Computed values

wurtzite GaN [P63mc], Cd on Ga's site next to Mn on Ga's site, charge +1, spin 1, about Cs symmetry, nucleus: Mn with 4 N at 1.74 to 1.83 Å, part of the defect and with the most spin by HSE06 (remark: not checked against measurements) → C<sub>Q</sub>(⁵⁵Mn) 15.8 MHz, quadrupolar asymmetry parameter η<sub>Q</sub> 0.66